First-principles data

## RbEuPS4 (space group P21/m)
r²SCAN+rVV10 results
average electron effective mass: 0.83 m_0

## Y2Au2Ga3 (space group C2/m, no. 12)
r²SCAN results
average Y Bader charge: 1.70 e
average Au Bader charge: -1.43 e
average Ga Bader charge: -0.18 e